DFT results

Within DD-PBE0, nitrogen incorporated in place of oxygen in the amorphous InGaZnO4 network (threefold O site in the pristine host, with Ga at 1.82 Å, Zn at 2.01 Å and In at 2.11 Å) (remark: a learned potential made the glass; not checked against measurements, and a related check on crystals missed; one site in one model) is found to have a reaction energy for filling the oxygen vacancy with ½N2 (charge state 0 → -1, Fermi level at the CBM, negative if favorable) of -0.45 eV and a reaction energy for filling the oxygen vacancy with ½N2 (charge state +2 → -1, Fermi level at the CBM, negative if favorable) of -1.66 eV.
Within rev-vdW-DF2, the reaction cyclo[C(CH(CH3)2)CH(O)CHC(CH3)CHCH]* → cyclo[C(CH(CH3)2)CH(O)CHC(CH2)CHCH]* + H* on Ru(0001) is found to have a length of the breaking C-H bond in the transition state of 1.44 Å, an imaginary frequency of the transition state (magnitude, rigid slab) of 846 cm^-1, a q_Bader(ads) at the TS of -0.86 e and a ΔE_ZPE‡ for the forward reaction of -0.12 eV.
The Si-Cl pair (Si on Cu's site and Cl on Cu's site) in Cu in Fm-3m (108-site supercell) was studied in r²SCAN (remark: this method missed its lab check on indium's pairs in Cu and Ag), where its E_b of the most stable configuration found (E_b > 0 for attraction) equals 0.078 eV.
MoO2Cl2 adsorbed on a full inhibitor layer of butanethiol (bound by BuSH + OH* → C4H9S* + H2O; 3.1 per nm²) on a-Ta2O5 (4.7 OH/nm²) (1.27 nm² periodic slab, gas held at 10 Pa) was studied in transition-state theory on ωB97M-V//r2SCAN+rVV10 (remark: not checked against measurements; one patch of a glass that a learned potential made; the slab has a lower form; with estimated vibrations), where its common logarithm of the fraction of sites occupied by the intact molecule at equilibrium at 400 °C, disregarding reactions equals -7.2.
Within transition-state theory on rev-vdW-DF2//r2SCAN+rVV10, the reaction O-H* + HfCp2Me2 → O-Hf(C5H5)2Me* + CH4 (HfCp2Me2 = bis(cyclopentadienyl)dimethylhafnium) at a full inhibitor layer of trimethoxy(propyl)silane (bound by Si(nPr)(OMe)3 + H* → SiC5H13O2* + CH4O; 2.8 per nm²), less one molecule per cell, on a-SiO2 (4.1 OH/nm²) (1.45 nm² periodic slab, gas held at 10 Pa) (remark: not checked against measurements; one patch of a glass that a learned potential made; the slab has a lower form; with estimated vibrations) is found to have a log10 of the net rate per site in s⁻¹ at 150 °C, ignoring competing reactions of -6.9, a log10 of the net rate per site in s⁻¹ at 250 °C, ignoring competing reactions of -6.2 and a log10 of the net rate per site in s⁻¹ at 350 °C, ignoring competing reactions of -5.7.
Within LAK on r2SCAN+rVV10 geometries, Se-site-doped 2H-WSe2 (P63/mmc) with an atomic ratio N/(Se + N) of 1.56% (5.0×10²⁰ cm⁻³) (bulk layered material, ordered neutral dopants, lattice constants fixed at pristine r2SCAN+rVV10 values, SOC neglected) (remark: not checked against measurements; its carriers are neither clearly free nor bound) is found to have a doping-induced shift of the lowest level of the split conduction band edge (minority spin) of 0.044 eV, a spectral weight w of the lowest-lying sublevel of the minority-spin conduction-band edge of 80 %, a change in energy with doping of the next-to-lowest level split from the bottom of the conduction band, for minority spin of 0.163 eV and a spectral weight of the second-lowest CBM-derived level (minority spin) of 13 %.
Within r2SCAN+rVV10, (CH3)2AlCl adsorbed on Si(100)-(2×1) with each dimer atom bonded to a single Br (undissociated, 0.85 molecules/nm²) (remark: at best metastable, as a reacted form is lower in r2SCAN+rVV10) is found to have a Bader charge on the adsorbate (net, positive for electron loss) of 0.00 e and a vacuum level shift ΔE_vac due to adsorption of 0.22 eV.
decomposition of surface-bound CH to atomic C and H on the silicon-terminated (111) facet of NiSi2 was studied in harmonic transition-state theory on optB88-vdW//rev-vdW-DF2 (remark: the same calculation in rev-vdW-DF2 missed its lab check on barriers), where its log₁₀ of the forward rate constant k_f (s⁻¹) at 200 °C equals -3.5, its log₁₀ of the forward rate constant k_f (s⁻¹) at 300 °C equals -0.5, its log₁₀ of the forward rate constant k_f (s⁻¹) at 400 °C equals 1.5 and its log10(k_rev/s⁻¹) at 300 °C, per site at unit coverages equals 6.9.